According to transition-state theory on rev-vdW-DF2//r2SCAN+rVV10, the reaction C5H4N* + H2O → pyridine + OH* at a full inhibitor layer of pyridine (bound by pyridine → C5H4N* + ½ H2; 4.2 per nm²) on bare Pt(111) (1.67 nm² cell, gas at 10 Pa) (remark: r2SCAN+rVV10 missed its lab check on layers' densities and losses) has an E_a(from adsorbed state, 250 °C) in the Arrhenius rate law of 1.51 eV, a log10 k_fwd (k_fwd in s⁻¹, adsorbed reactant) at 250 °C of -3.7, a common logarithm of the rate coefficient for the reverse process (per second) at 250 °C of 9.1 and a log10 of the reactive sticking coefficient at 250 °C of -16.9. At the optB88-vdW//r2SCAN+rVV10 level, the reaction MoO2Cl2 → MoOCl2* + O* on tungsten (110) surface with an ordered (2×1) oxygen adlayer in three-fold hollows at half-monolayer coverage (1.13 nm² of surface per supercell) (remark: not checked against measurements; the path was followed in a higher electronic state) shows an E(adsorbed products) − E(separated reactants) of -2.23 eV. According to r2SCAN+rVV10, the reaction O-H* + Cu(hfac)2 → O-Cu(hfac)* + Hhfac (Cu(hfac)2 = bis(hexafluoroacetylacetonato)copper) on methylated a-SiO2 (SiOCH model) with 2.8 Si-CH3 and 1.4 OH per nm² (2.90 nm² of surface per supercell) (remark: one patch of a glass that a learned potential made; the slab may have a lower form) has a lower bound on the magnitude of the imaginary vibrational frequency at the transition state of 92 cm-1 and a ZPE contribution to the energy of the transition state measured from the separated reactants of 0.03 eV. According to r2SCAN+rVV10, Mo(CO)6 adsorbed on a full inhibitor layer of N,N-dimethylaniline (bound by PhNMe2 → C8H10N* + ½ H2; 2.0 per nm²), less one molecule per cell, on clean molybdenum (110) surface (1.54 nm² of surface per supercell) (remark: the adsorbed molecule has taken so much charge that it has all but reacted) has a shortest distance from the molecule's C to the surface's Mo of 2.11 Å, a vertical position of the precursor's Mo atom relative to the topmost non-hydrogen atom of the unperturbed layer, positive above of -0.7 Å and a net Bader charge on the adsorbed molecule of -3.52 e. According to optB88-vdW//r2SCAN+rVV10, dicobalt hexacarbonyl tert-butylacetylene adsorbed on a full inhibitor layer of (dimethylamino)trimethylsilane (bound by SiMe3(NMe2) → SiC5H14N* + ½ H2; 1.9 per nm²), less one molecule per cell, on clean ruthenium (0001) surface (1.57 nm² of surface per supercell) (remark: not checked against measurements) has an adsorption energy of the intact molecule, negative when bound of -6.22 eV. At the transition-state theory on rev-vdW-DF2//r2SCAN+rVV10 level, the reaction Ru(EtCp)(dmpd) → Ru(dmpd)* + EtCp* (Ru(EtCp)(dmpd) = (2,4-dimethylpentadienyl)(ethylcyclopentadienyl)ruthenium) at a full inhibitor layer of aniline (bound by aniline → C6H6N* + ½ H2; 5.4 per nm²) on bare Cu(111) (1.48 nm² cell, gas at 10 Pa) (remark: not checked against measurements; a surface atom is drawn up, over an unknown barrier; from a constrained structure, not a true saddle; with estimated vibrations) shows an E_a(from adsorbed state, 250 °C) in the Arrhenius rate law of 3.16 eV, a log10 k_fwd (k_fwd in s⁻¹, adsorbed reactant) at 250 °C of -16.8 and a log10 of the reactive sticking coefficient at 250 °C of -32.4. According to transition-state theory on rev-vdW-DF2//r2SCAN+rVV10, the reaction Ru(dmbd)(CO)3 → Ru(dmbd)(CO)2* + CO (Ru(dmbd)(CO)3 = tricarbonyl(2,3-dimethylbutadiene)ruthenium) on β-Si3N4(0001) (surface coverage per nm²: 6.0 Cl, 6.0 NH) (at a gas pressure of 10 Pa, in a 1.50 nm² simulation cell) (remark: this method missed its lab check on sticking probabilities) has a base-10 logarithm of the per-site net rate in s⁻¹ at 150 °C, assuming no competing reactions of -15.9, a base-10 logarithm of the per-site net rate in s⁻¹ at 250 °C, assuming no competing reactions of -13.0, a base-10 logarithm of the per-site net rate in s⁻¹ at 350 °C, assuming no competing reactions of -10.9 and a base-10 logarithm of the per-site net rate in s⁻¹ at 450 °C, assuming no competing reactions of -9.4. According to transition-state theory on r2SCAN+rVV10, MoO2Cl2 adsorbed on a full inhibitor layer of (dimethylamino)trimethylsilane (bound by SiMe3(NMe2) → SiC5H14N* + ½ H2; 1.9 per nm²) on clean iridium (111) surface (1.59 nm² of surface per supercell) (remark: not checked against measurements; with estimated vibrations) has an activation energy of non-dissociative desorption at 400 °C (Arrhenius) of 0.93 eV, a log10 of the pre-exponential factor for molecular desorption in s⁻¹ at 400 °C of 17.9, a log10 of the rate constant for non-dissociative desorption in s⁻¹ at 250 °C of 8.9, a log10 of the rate constant for non-dissociative desorption in s⁻¹ at 400 °C of 10.9 and a log10 of the rate constant for non-dissociative desorption in s⁻¹ at 550 °C of 12.2. At the transition-state theory on r2SCAN+rVV10 level, the reaction Ru(EtCp)2 → Ru(EtCp)* + EtCp* (Ru(EtCp)2 = bis(ethylcyclopentadienyl)ruthenium) on bare amorphous HfO2 (1.19 nm² cell, gas at 10 Pa) (remark: this method missed its lab check on sticking probabilities; a lower path may exist; crowded by its periodic images; one patch of a glass that a learned potential made) shows an E_a(from adsorbed state, 250 °C) in the Arrhenius rate law of 2.40 eV, a log10 of the prefactor of the reaction from the adsorbed state in s⁻¹ at 250 °C of 13.2, a log10 k_fwd (k_fwd in s⁻¹, adsorbed reactant) at 250 °C of -9.9 and a log10(forward TOF / s⁻¹) at 250 °C, without the back reaction of -10.2. According to transition-state theory on ωB97M-V//r2SCAN+rVV10, the reaction SiMe3(NMe2) → SiC4H12N* + CH3* (SiMe3(NMe2) = (dimethylamino)trimethylsilane) on clean a-Al2O3 surface (at a gas pressure of 10 Pa, in a 1.11 nm² simulation cell) (remark: r2SCAN+rVV10 missed its lab check on sticking probabilities; one patch of a glass that a learned potential made; the product can fall back, so it assumes a further step that takes 1 s) has a base-10 logarithm of the per-site net rate in s⁻¹ at 150 °C, assuming no competing reactions of 0.3, a base-10 logarithm of the per-site net rate in s⁻¹ at 250 °C, assuming no competing reactions of 2.5, a base-10 logarithm of the per-site net rate in s⁻¹ at 350 °C, assuming no competing reactions of 3.5 and a base-10 logarithm of the per-site net rate in s⁻¹ at 450 °C, assuming no competing reactions of 1.9. At the rev-vdW-DF2//r2SCAN+rVV10 level, the reaction MoCl5 → MoCl4* + Cl* at a full inhibitor layer of acetic acid (bound by AcOH + OH* → C2H3O2* + H2O; 4.1 per nm²) on amorphous MoO3 slab with a surface OH density of 4.1 per nm², modeling the native oxide on molybdenum (1.46 nm² of surface per supercell) (remark: not checked against measurements; a structure isn't fully relaxed; from a constrained structure, not a true saddle; may be too low, as electrons probably enter the slab's coarsely sampled conduction band; one patch of a glass that a learned potential made; the reference layer relaxed to a lower form; the top may be a constrained point on the way into the layer) shows an energy of the transition state with respect to the separated reactants of -0.54 eV and a ΔE‡ shift of the TS level by the inhibitor (inhibited − uninhibited, best site on each) of 0.21 eV. According to optB88-vdW//r2SCAN+rVV10, the reaction AlH3(NMe3) → AlH3* + NMe3* (AlH3(NMe3) = trihydrido(trimethylamine)aluminium) at a full inhibitor layer of aniline (bound by aniline → C6H6N* + ½ H2; 4.5 per nm²) on bare TiN(100) (1.78 nm² cell) (remark: not checked against measurements; a higher saddle may lie on the way; from a constrained structure, not a true saddle; the inhibitors move aside, over an unknown barrier) has an energy of the transition state with respect to the separated reactants of 2.22 eV and a ΔE‡ shift of the TS level by the inhibitor (inhibited − uninhibited, best site on each) of 3.63 eV. At the rev-vdW-DF2//r2SCAN+rVV10 level, tetrakis(ethylmethylamido)hafnium adsorbed on H-terminated Si(110) (one H per top-layer Si atom) (1.25 nm² of surface per supercell) (remark: not checked against measurements; crowded by its periodic images) shows an adsorption energy of the intact molecule, negative when bound of -0.73 eV. At the HSE06-D3(BJ)//r2SCAN+rVV10 level, the reaction O-H* + Hf(NMe2)4 → O-Hf(NMe2)3* + HNMe2 (Hf(NMe2)4 = tetrakis(dimethylamido)hafnium) at a full inhibitor layer of 3-hexyne (bound by hexyne + H* → C6H11*; 2.7 per nm²), less one molecule per cell, on amorphous WO3 with 4.1 OH per nm² (a model of tungsten's native oxide) (1.46 nm² cell) (remark: not checked against measurements; one patch of a glass that a learned potential made; other bonds change too) shows an E(adsorbed products) − E(separated reactants) of -0.95 eV and an E(separated products) − E(separated reactants) of -0.23 eV. At the rev-vdW-DF2//r2SCAN+rVV10 level, H2 adsorbed on a full inhibitor layer of bis(dimethylamino)dimethylsilane (bound by SiMe2(NMe2)2 + H* → SiC4H12N* + C2H7N; 1.9 per nm²) on disordered RuO2 layer on Ru(0001), with 3.8 OH per nm² (a model of ruthenium's native oxide) (1.57 nm² cell) (remark: r2SCAN+rVV10 missed its lab check on layers' densities and losses; its electronic state is in doubt; one patch of a glass that a learned potential made; the reference surface relaxed to a lower form) shows an adsorption energy of the intact molecule, negative when bound of -0.06 eV. According to transition-state theory on optB88-vdW//r2SCAN+rVV10, MoOCl4 adsorbed on amorphous InGaZnO4 surface with an OH density of 6.9 nm⁻² (at a gas pressure of 10 Pa, in a 1.16 nm² simulation cell) (remark: not checked against measurements; includes a rearrangement of the surface; one patch of a glass that a learned potential made; the adsorbed molecule has a nearly broken bond; the slab has a lower form) has a log10(equilibrium coverage) of the molecularly adsorbed species at 250 °C, as a fraction of sites and with reactions neglected of 0.0. According to transition-state theory on optB88-vdW//r2SCAN+rVV10, the reaction O-H* + Ru(EtCp)2 → O-Ru(EtCp)* + EtCpH (Ru(EtCp)2 = bis(ethylcyclopentadienyl)ruthenium) on (3 OH + 1 H2O) per 4 top Ga atoms on GaN(0001) (at a gas pressure of 10 Pa, in a 1.05 nm² simulation cell) (remark: r2SCAN+rVV10 missed its lab check on sticking probabilities; a lower path may exist; the polar slab has an unscreened field; the slab has a lower form) has an E_a(from adsorbed state, 250 °C) in the Arrhenius rate law of 2.29 eV, a log10 k_fwd (k_fwd in s⁻¹, adsorbed reactant) at 250 °C of -9.8, a common logarithm of the rate coefficient for the reverse process (per second) at 250 °C of 5.6 and a log10 of the reactive sticking coefficient at 250 °C of -18.9. At the transition-state theory on r2SCAN+rVV10 level, the reaction Ru(cymene)(C6H7)* + H2 → Ru(C6H7)(H2)* + cymene (with the co-reactant's H-H bond parted) on Cu2O(100) with 5.6 bridging OH per nm² (a model of copper's native oxide), carrying the product of Ru(cymene)(chd) → C16H21Ru* + H* (by C-H scission, and then H2O leaves to the gas, taking the surface's OH with it) (1.43 nm² cell, gas at 10 Pa) (remark: not checked against measurements; a lower path may exist; from a constrained structure, not a true saddle; the precursor's own reaction is doubtful; with estimated vibrations) shows a log10 of the reactive sticking coefficient at 250 °C of -16.8. According to r2SCAN+rVV10, H2 adsorbed on amorphous Ta2O5 at 4.7 OH per nm² with surface O-MoO2Br* formed via O-H* + MoO2Br2 → O-MoO2Br* + HBr (1.27 nm² of surface per supercell) (remark: one patch of a glass that a learned potential made; the precursor's own reaction is doubtful; the reference surface relaxed to a lower form; the slab has a lower form) has a difference in cell dipole moment, after minus before adsorption (positive if its positive end points outward) of 0.00 e Å, a shift in the adsorption energy due to zero-point vibrations of 0.04 eV and a ΔS_ads^harm at 250 °C, 1 bar of -66 J/(mol K). At the transition-state theory on HSE06-D3(BJ)//r2SCAN+rVV10 (no better than guessing on published processes) level, the initial uptake of GeCl4 with no inhibitor on Cl:Si0.5Ge0.5(100)-2×1 (one Cl per dimer atom) vs a-SiO2 (4.1 OH nm⁻²) (partial pressure of the precursor: 10 Pa) (remark: r2SCAN+rVV10 missed its lab check on sticking probabilities; first steps on ideal surfaces, not a film's selectivity; one patch of a glass that a learned potential made; the reference surface relaxed to a lower form; the slab has a lower form; this approach missed its lab check on selectivity; uptake on Cl-terminated SiGe may be too low; uptake on SiO2 may be too high) shows a log₁₀ of the ratio of uptake rates, Cl-terminated SiGe to SiO2, at 400 °C of -15.6. According to transition-state theory on r2SCAN+rVV10, the reaction Mo(cht)(CO)3 → C10H7MoO3* + H* (by C-H scission, and then H2O leaves to the gas, taking the surface's OH with it; Mo(cht)(CO)3 = tricarbonyl(cycloheptatriene)molybdenum) on OH-covered wurtzite CoO(0001) (5.7 bridging OH/nm²) as a model for the native oxide on Co (at a gas pressure of 10 Pa, in a 1.40 nm² simulation cell) (remark: this method missed its lab check on sticking probabilities; a lower path may exist) has a common logarithm of the rate coefficient for the reverse process (per second) at 250 °C of 7.5 and a log10 of the reactive sticking coefficient at 250 °C of -7.2. According to optB88-vdW//r2SCAN+rVV10, the reaction RuCp2 → Ru(C5H5)* + C5H5* (RuCp2 = bis(cyclopentadienyl)ruthenium) on clean cobalt (0001) surface (0.84 nm² of surface per supercell) (remark: r2SCAN+rVV10 missed its lab check on barriers; a higher saddle may lie on the way; crowded by its periodic images) has an energy of the transition state with respect to the separated reactants of -0.44 eV. According to optB88-vdW//r2SCAN+rVV10, tetrakis(dimethylamido)zirconium adsorbed on a full inhibitor layer of aniline (bound by aniline + OH* → C6H6N* + H2O; 2.3 per nm²) on hydroxylated monoclinic ZrO2(-111), with 4.5 bridging OH per nm² (1.33 nm² cell) (remark: not checked against measurements) has an adsorption energy of the intact molecule, negative when bound of -1.24 eV.